Crystal & System & Theory & Remark & Result \\
\hline
amorphous InGaZnO_x (In/Ga/Zn molar ratio 1/2/1) & O atom (bonded to 1 In, 2 Ga and 1 Zn; 2.79 Å from the defect) at an O vacancy holding two H (charge +2; as one H on metal and a hydroxyl; the missing O was bonded to 1 In, 2 Ga and 1 Zn; nearest metals Zn at 1.8 Å, In at 2.0 Å, Ga at 2.4 Å, Ga at 2.8 Å and Ga at 3.2 Å) & HSE06 on r²SCAN geometries & such values missed their lab check; a learned potential made the glass; includes a lasting rearrangement of the glass; the sign means little, as η is near 1 & oxygen-17 quadrupolar coupling C_Q -2.65 MHz \\
amorphous InGaZnO4 of low density (4.75 g/cm³) & O atom (bonded to 2 Ga and 1 Zn; 3.52 Å from the defect) at an O vacancy (charge +2; the missing O was bonded to 1 In, 1 Ga and 1 Zn; nearest metals Zn at 1.9 Å, In at 2.2 Å, Ga at 2.5 Å, Ga at 3.2 Å and Ga at 3.3 Å) & r2SCAN & such values missed their lab check; a learned potential made the glass & oxygen-17 quadrupolar coupling C_Q -5.04 MHz; asymmetry η$_{Q}$ of the quadrupole coupling tensor 0.49 \\
amorphous InGaZnO_x (In/Ga/Zn molar ratio 2/3/1) & O atom (bonded to 3 Ga; 2.95 Å from the defect) at interstitial H (charge -1; as H on metal; nearest metals In at 1.8 Å, In at 2.1 Å, Ga at 2.9 Å, In at 3.0 Å and Ga at 3.4 Å) & HSE06 on r²SCAN geometries & such values missed their lab check; a learned potential made the glass; usually not the lowest form at this charge & oxygen-17 quadrupolar coupling C_Q 5.76 MHz \\
glassy In$_{2}$O$_{3}$ & O atom (bonded to 4 In; 4.00 Å from the defect) at an O vacancy holding one H (charge +1; as H on metal; the missing O was bonded to 3 In; nearest metals In at 1.6 Å, In at 2.2 Å, In at 2.4 Å, In at 3.1 Å and In at 3.8 Å) & HSE06 on r²SCAN geometries & such values missed their lab check; a learned potential made the glass; includes a lasting rearrangement of the glass & oxygen-17 quadrupolar coupling C_Q -2.27 MHz \\
amorphous In-Ga-O with In:Ga = 1:1 & O atom (bonded to 3 In and 1 Ga; 2.71 Å from the defect) at interstitial H (charge -1; as a hydroxyl; nearest metals In at 2.4 Å, In at 2.5 Å, Ga at 2.8 Å, In at 2.9 Å and In at 3.0 Å) & r2SCAN & such values missed their lab check; a learned potential made the glass; it may ionize in a larger cell; metals trap two of the electrons, and in HSE06 such forms are almost never as stable as charge +1; includes a lasting rearrangement of the glass; the sign means little, as η is near 1 & oxygen-17 quadrupolar coupling C_Q 3.00 MHz; asymmetry η$_{Q}$ of the quadrupole coupling tensor 0.96 \\
amorphous InGaZnO_x (In/Ga/Zn molar ratio 1/4/1) & O atom (bonded to 2 Ga and 2 Zn; 2.98 Å from the defect) at an O vacancy holding one H (charge +1; as H on metal; the missing O was bonded to 3 Ga; nearest metals Ga at 1.8 Å, Ga at 2.0 Å, Ga at 2.2 Å, Ga at 3.1 Å and Zn at 3.1 Å) & HSE06 on r²SCAN geometries & such values missed their lab check; a learned potential made the glass & oxygen-17 quadrupolar coupling C_Q -3.42 MHz \\
amorphous In-Zn oxide (In:Zn = 1:2) & O atom (bonded to 1 In and 3 Zn; 3.14 Å from the defect) at interstitial H (charge +1; as a hydroxyl; nearest metals Zn at 2.3 Å, In at 2.6 Å, In at 2.8 Å, In at 2.9 Å and Zn at 3.2 Å) & HSE06 on r²SCAN geometries & such values missed their lab check; a learned potential made the glass & oxygen-17 quadrupolar coupling C_Q 2.69 MHz \\
amorphous Ga-Zn-O with Ga:Zn = 2:1 & O atom (bonded to 3 Ga; 3.30 Å from the defect) at an O vacancy (charge 0; the missing O was bonded to 3 Ga; nearest metals Ga at 1.4 Å, Ga at 1.6 Å, Ga at 2.3 Å, Zn at 3.2 Å and Ga at 3.3 Å) & HSE06 on r²SCAN geometries & such values missed their lab check; a learned potential made the glass & oxygen-17 quadrupolar coupling C_Q 4.58 MHz \\
amorphous InGaZnO_x (In/Ga/Zn molar ratio 3/1/2) & O atom (bonded to 3 In and 1 Zn at 2.04 to 2.41 Å), pristine structure from quench run 4 & r²SCAN with semicore states & such values missed their lab check; a learned potential made the glass & oxygen-17 quadrupolar coupling C_Q 3.22 MHz \\
amorphous InGaZnO_x (In/Ga/Zn molar ratio 4/2/3) & O atom (bonded to 4 In; 2.84 Å from the defect) at an O vacancy (charge 0; the missing O was bonded to 3 In; nearest metals In at 1.5 Å, In at 2.1 Å, In at 2.5 Å, Zn at 2.8 Å and Zn at 3.3 Å) & LAK on r²SCAN geometries & such values missed their lab check; a learned potential made the glass & oxygen-17 quadrupolar coupling C_Q -2.81 MHz \\
amorphous InGaZnO_x (In/Ga/Zn molar ratio 5/1/6) & O atom (of a hydroxyl; neighbours In at 2.10 Å (which has 4 O), In at 2.26 Å (6 O); H at 0.979 Å; 0.98 Å from the defect) at interstitial H (charge +1; as a hydroxyl; nearest metals Zn at 2.5 Å, Zn at 2.6 Å, In at 2.6 Å, In at 2.6 Å and In at 2.8 Å) & r2SCAN & such values missed their lab check; a learned potential made the glass; the sign means little, as η is near 1 & oxygen-17 quadrupolar coupling C_Q 6.41 MHz; asymmetry η$_{Q}$ of the quadrupole coupling tensor 0.88 \\
amorphous InGaZnO_x (In/Ga/Zn molar ratio 1/3/6) & O atom (neighbours Zn at 1.88 Å (which has 3 O), Zn at 1.97 Å (4 O), Zn at 1.99 Å (4 O), In at 2.25 Å (6 O); 3.62 Å from the defect) at an O vacancy holding one H (charge -1; as H on metal; the missing O was bonded to 1 In and 2 Zn; nearest metals Zn at 1.8 Å, In at 2.1 Å, Zn at 2.8 Å, Zn at 2.8 Å and Zn at 3.0 Å) & r2SCAN & such values missed their lab check; a learned potential made the glass; it may ionize in a larger cell; metals trap two of the electrons, and in HSE06 such forms are almost never as stable as charge +1 & oxygen-17 quadrupolar coupling C_Q -1.61 MHz; asymmetry η$_{Q}$ of the quadrupole coupling tensor 0.88 \\
amorphous InGaZnO_x (In/Ga/Zn molar ratio 1/1/4) & O atom (bonded to 1 In and 3 Zn; 3.97 Å from the defect) at an O vacancy (charge 0; the missing O was bonded to 1 In, 1 Ga and 1 Zn; nearest metals Ga at 1.4 Å, In at 1.8 Å, Zn at 2.5 Å, In at 3.5 Å and In at 3.5 Å) & r2SCAN & such values missed their lab check; a learned potential made the glass & oxygen-17 quadrupolar coupling C_Q -2.61 MHz; asymmetry η$_{Q}$ of the quadrupole coupling tensor 0.72 \\
amorphous InGaZnO_x (In/Ga/Zn molar ratio 4/1/1) & O atom (bonded to 3 In and 1 Ga; 3.85 Å from the defect) at interstitial H (charge -1; as H on metal; nearest metals In at 1.7 Å, In at 2.1 Å, In at 3.1 Å, Ga at 3.2 Å and Ga at 3.4 Å) & LAK on r²SCAN geometries & such values missed their lab check; a learned potential made the glass; usually not the lowest form at this charge & oxygen-17 quadrupolar coupling C_Q 2.40 MHz \\
amorphous InGaZnO_x (In/Ga/Zn molar ratio 2/1/1) & O atom (bonded to 3 In and 1 Zn; 2.98 Å from the defect) at an O vacancy holding two H (charge +2; as one H on metal and a hydroxyl; the missing O was bonded to 1 In, 1 Ga and 2 Zn; nearest metals In at 1.8 Å, Zn at 2.0 Å, Zn at 2.2 Å, Ga at 2.4 Å and Zn at 3.6 Å) & LAK on r²SCAN geometries & such values missed their lab check; a learned potential made the glass & oxygen-17 quadrupolar coupling C_Q -2.09 MHz \\
amorphous In-Zn-O with In:Zn = 1:5 & O atom (neighbours Zn at 1.98 Å (which has 4 O), Zn at 2.02 Å (4 O), In at 2.18 Å (6 O), In at 2.23 Å (6 O); 3.78 Å from the defect) at an O vacancy holding one H (charge +1; as H on metal; the missing O was bonded to 4 Zn; nearest metals Zn at 1.9 Å, Zn at 2.0 Å, Zn at 2.0 Å, Zn at 2.8 Å and Zn at 3.1 Å) & HSE06 on r²SCAN geometries & such values missed their lab check; a learned potential made the glass & oxygen-17 quadrupolar coupling C_Q -3.35 MHz; asymmetry η$_{Q}$ of the quadrupole coupling tensor 0.28 \\